First-principles data

Q: What does WC give for In2Si (space group Fm-3m) (remark: doubtful)?
A: The density of states within about 0.2 eV of the Fermi energy is 0.212 states/eV per atom.

Q: What does PBEsol give for CaPdAg (space group Imma)?
A: The density of states within about 0.2 eV of the Fermi energy is 0.330 states/eV per atom, the Hill shear modulus is 36.64 GPa, the polycrystalline Young's modulus (Hill) is 96.54 GPa, the νH is 0.317, the speed of sound (longitudinal, polycrystalline) is 4.362 km s⁻¹ and the transverse acoustic velocity vT in polycrystalline form is 2.257 km s⁻¹.

Task: estimate the r2SCAN-L result for Sn2C3 (space group Imm2).
Answer: density of states within about 0.2 eV of the Fermi energy 0.227 states/eV per atom

Task: estimate the r2SCAN+D4 result for Ag7Cu2 (space group P-31m) (pressure: 6 GPa).
Answer: density of states within about 0.2 eV of the Fermi energy 0.221 states/eV per atom

Q: What does HSE12 give for Au5Mg (space group P-62m)?
A: The density of states within about 0.2 eV of the Fermi energy is 0.212 states/eV per atom.

Q: What does TPSS give for Pd6TiSc (space group P4/mmm) ((001)-plane biaxial strain: +2%) (remark: doubtful)?
A: The density of states within about 0.2 eV of the Fermi energy is 0.456 states/eV per atom.

Q: What does LDA give for CoAuMnGe (space group F-43m)?
A: The density of states within about 0.2 eV of the Fermi energy is 0.900 states/eV per atom, the average Fermi velocity is 3.320 10⁵ m/s, the spin polarization near EF is -32.42 % and the max. atomic spin moment ms is 3.215 Bohr magnetons.

Q: What does LDA (VWN) give for Hf5N4 (space group I4/m) (remark: doubtful: the k-mesh, or the interpolation on it, may be too coarse)?
A: The density of states within about 0.2 eV of the Fermi energy is 0.435 states/eV per atom.

Task: estimate the LDA result for Au6LuY (space group Pmm2).
Answer: density of states within about 0.2 eV of the Fermi energy 0.333 states/eV per atom

Task: estimate the TPSS result for W2Mo2CrC5 (space group Amm2).
Answer: density of states within about 0.2 eV of the Fermi energy 0.207 states/eV per atom

Q: What does PBEsol+SOC give for SnNiRhPrSb (space group P4/nmm) (remark: doubtful: the average over energy may be far from the value at the Fermi level itself, and can even change the other way)?
A: The density of states within about 0.2 eV of the Fermi energy is 2.175 states/eV per atom.

Task: estimate the r2SCAN result for ordered Zr1.5Ti0.5CPb (space group P3m1).
Answer: density of states within about 0.2 eV of the Fermi energy 0.449 states/eV per atom, Hill shear modulus 77.12 GPa, polycrystalline Young's modulus (Hill) 191.8 GPa, C11 236.1 GPa, C12 77.14 GPa and C13 68.56 GPa

Task: estimate the PBEsol result for SrPd3Cu2 (space group P6/mmm) (on the lattice of SrPd3Au2).
Answer: density of states within about 0.2 eV of the Fermi energy 0.386 states/eV per atom

Task: estimate the r2SCAN result for TiCoGe (space group P-62m) (at 5 GPa).
Answer: density of states within about 0.2 eV of the Fermi energy 0.581 states/eV per atom, spin polarization near EF 14.95 % and max. atomic spin moment ms 0.569 Bohr magnetons

Task: estimate the optB88-vdW result for SnTaTi2 (space group P42/mmc) ((001)-plane biaxial strain: -2%).
Answer: density of states within about 0.2 eV of the Fermi energy 1.630 states/eV per atom

Task: estimate the PBEsol result for Mo3Nb5 (space group P4/mmm) (pressure: 20 GPa) (remark: doubtful: the k-mesh, or the interpolation on it, may be too coarse).
Answer: density of states within about 0.2 eV of the Fermi energy 0.666 states/eV per atom